Simulation summary

C7H6Cl4N2O2 (Cc) by HSE06+D3 -> minimum first-shell distance around C 1.080 angstrom, first-shell C bond distance (max.) 1.576 angstrom
C10H8I2N2Pt (C2/c) by HSE06+D3 -> minimum first-shell distance around C 1.081 angstrom, first-shell C bond distance (max.) 1.456 angstrom